At the r2SCAN level, a Ga atom (bonded to 4 O; 3.99 Å from the defect) at interstitial H (charge -1; as H on metal; nearest metals In at 1.8 Å, Ga at 2.7 Å, In at 2.9 Å, Ga at 3.3 Å and Ga at 3.7 Å) in amorphous phase of In-Ga-Zn-O with 2:2:1 cation stoichiometry (remark: such values missed their lab check; a learned potential made the glass; usually not the lowest form at this charge; includes a lasting rearrangement of the glass) shows a ⁷¹Ga quadrupole coupling constant (C_Q) of 16.0 MHz and an electric field gradient asymmetry parameter of 0.60. At the LAK on r²SCAN geometries level, a Ga atom (neighbours O at 1.80, 1.86 and 1.97 Å; H at 1.56 Å; nearest metal Zn at 2.78 Å; 1.56 Å from the defect) at interstitial H (charge -1; as H on metal; nearest metals Ga at 1.6 Å, Zn at 2.4 Å, Ga at 3.3 Å, Zn at 3.4 Å and Zn at 3.5 Å) in underdense amorphous InGaZnO4 of density 4.75 g/cm³ (remark: such values missed their lab check; a learned potential made the glass; usually not the lowest form at this charge) shows a ⁷¹Ga quadrupole coupling constant (C_Q) of 28.6 MHz and an electric field gradient asymmetry parameter of 0.53. According to r2SCAN, a Ga atom (bonded to 4 O; 3.43 Å from the defect) at an O vacancy (charge 0; the missing O was bonded to 3 Ga; nearest metals Ga at 1.5 Å, Ga at 1.6 Å, Ga at 2.3 Å, In at 3.1 Å and Ga at 3.4 Å) in indium gallium oxide (amorphous, 1 In per 5 Ga) (remark: such values missed their lab check; a learned potential made the glass) has a ⁷¹Ga quadrupole coupling constant (C_Q) of 10.5 MHz and an electric field gradient asymmetry parameter of 0.75. At the r²SCAN with semicore states level, a Ga atom (bonded to 5 O at 1.86 to 2.15 Å) in amorphous Ga2O3 (a-Ga2O3) (no defects, quench #4) (remark: such values missed their lab check; a learned potential made the glass) shows a ⁷¹Ga quadrupole coupling constant (C_Q) of -12.8 MHz. At the r2SCAN level, a Ga atom (bonded to 4 O; 3.70 Å from the defect) at interstitial H (charge -1; as H on metal; nearest metals Zn at 1.7 Å, In at 1.8 Å, In at 2.4 Å, In at 3.1 Å and Zn at 3.6 Å) in amorphous In-Ga-Zn oxide (In:Ga:Zn = 2:1:2) (remark: such values missed their lab check; a learned potential made the glass; usually not the lowest form at this charge) shows a ⁷¹Ga quadrupole coupling constant (C_Q) of -13.0 MHz and an electric field gradient asymmetry parameter of 0.60. According to r²SCAN with semicore states, a Ga atom (bonded to 4 O at 1.81 to 1.89 Å) (the 2nd highest in coupling of 3 such) in amorphous phase of In-Ga-Zn-O with 1:2:1 cation stoichiometry (no defects, quench #4) (remark: such values missed their lab check; a learned potential made the glass) has a ⁷¹Ga quadrupole coupling constant (C_Q) of -13.9 MHz. At the HSE06 on r²SCAN geometries level, a Ga atom (bonded to 4 O at 1.81 to 1.88 Å) in amorphous In-Ga oxide (In:Ga = 1:1) (defect-free, quenched sample 4) (remark: such values missed their lab check; a learned potential made the glass) shows a ⁷¹Ga quadrupole coupling constant (C_Q) of 23.3 MHz. According to r2SCAN, a Ga atom (bonded to 4 O; 3.70 Å from the defect) at an O vacancy (charge 0; the missing O was bonded to 1 In, 1 Ga and 1 Zn; nearest metals Ga at 1.5 Å, In at 1.9 Å, Zn at 2.5 Å, Ga at 3.4 Å and Zn at 3.5 Å) in amorphous phase of In-Ga-Zn-O with 2:1:1 cation stoichiometry (remark: such values missed their lab check; a learned potential made the glass; the sign means little, as η is near 1) has a ⁷¹Ga quadrupole coupling constant (C_Q) of -9.3 MHz and an electric field gradient asymmetry parameter of 0.93. At the LAK on r²SCAN geometries level, a Ga atom (bonded to 5 O; to 4 O without the defect; 3.71 Å from the defect) at interstitial H (charge -1; as H on metal; nearest metals In at 1.7 Å, Ga at 1.9 Å, Zn at 2.9 Å, Ga at 3.0 Å and Ga at 3.2 Å) in amorphous phase of In-Ga-Zn-O with 3:1:2 cation stoichiometry (remark: such values missed their lab check; a learned potential made the glass; usually not the lowest form at this charge) shows a ⁷¹Ga quadrupole coupling constant (C_Q) of -16.7 MHz. At the r2SCAN level, a Ga atom (bonded to 4 O; 3.46 Å from the defect) at interstitial H (charge +1; as a hydroxyl; nearest metals Ga at 2.4 Å, Ga at 2.5 Å, Ga at 2.5 Å, Ga at 2.7 Å and In at 3.2 Å) in amorphous phase of In-Ga-Zn-O with 1:3:2 cation stoichiometry (remark: such values missed their lab check; a learned potential made the glass) shows a ⁷¹Ga quadrupole coupling constant (C_Q) of 15.1 MHz and an electric field gradient asymmetry parameter of 0.14. At the LAK on r²SCAN geometries level, a Ga atom (bonded to 5 O; 3.48 Å from the defect) at an O vacancy (charge +2; the missing O was bonded to 1 In and 2 Ga; nearest metals Ga at 1.7 Å, Ga at 1.9 Å, In at 2.2 Å, In at 3.2 Å and Ga at 3.5 Å) in indium gallium oxide (amorphous, 1 In per 2 Ga) (remark: such values missed their lab check; a learned potential made the glass; the sign means little, as η is near 1) shows a ⁷¹Ga quadrupole coupling constant (C_Q) of -8.0 MHz. According to r2SCAN, a Ga atom (bonded to 5 O; 3.67 Å from the defect) at interstitial H (charge +1; as a hydroxyl; nearest metals Ga at 2.5 Å, In at 2.5 Å, In at 2.5 Å, Zn at 2.7 Å and In at 3.3 Å) in amorphous phase of In-Ga-Zn-O with 4:1:1 cation stoichiometry (remark: such values missed their lab check; a learned potential made the glass) has a ⁷¹Ga quadrupole coupling constant (C_Q) of -13.9 MHz and an electric field gradient asymmetry parameter of 0.20. At the r2SCAN level, a Ga atom (bonded to 4 O at 1.80 to 1.88 Å) in amorphous In-Ga-Zn oxide (In:Ga:Zn = 3:2:1) (defect-free, quenched sample 2) (remark: such values missed their lab check; a learned potential made the glass) shows a ⁷¹Ga quadrupole coupling constant (C_Q) of 18.8 MHz and an electric field gradient asymmetry parameter of 0.38. At the LAK on r²SCAN geometries level, a Ga atom (bonded to 4 O; 3.76 Å from the defect) at an O vacancy holding one H (charge +1; as H on metal; the missing O was bonded to 2 Ga and 1 Zn; nearest metals Zn at 1.9 Å, Ga at 2.1 Å, Ga at 2.2 Å, Ga at 3.2 Å and Zn at 3.2 Å) in gallium zinc oxide (amorphous, 1 Ga per 1 Zn) (remark: such values missed their lab check; a learned potential made the glass) shows a ⁷¹Ga quadrupole coupling constant (C_Q) of -13.8 MHz. At the LAK on r²SCAN geometries level, a Ga atom (bonded to 4 O at 1.83 to 1.92 Å) (the higher in coupling of 2 such) in amorphous Ga-Zn oxide (Ga:Zn = 2:1) (defect-free, quenched sample 1) (remark: such values missed their lab check; a learned potential made the glass; the sign means little, as η is near 1) shows a ⁷¹Ga quadrupole coupling constant (C_Q) of 15.7 MHz. According to LAK on r²SCAN geometries, a Ga atom (bonded to 4 O; 3.59 Å from the defect) at interstitial H (charge -1; as H on metal; nearest metals Zn at 1.6 Å, Ga at 1.9 Å, Zn at 2.3 Å, Ga at 2.8 Å and Ga at 3.0 Å) in amorphous phase of In-Ga-Zn-O with 2:3:1 cation stoichiometry (remark: such values missed their lab check; a learned potential made the glass; usually not the lowest form at this charge) has a ⁷¹Ga quadrupole coupling constant (C_Q) of 19.5 MHz.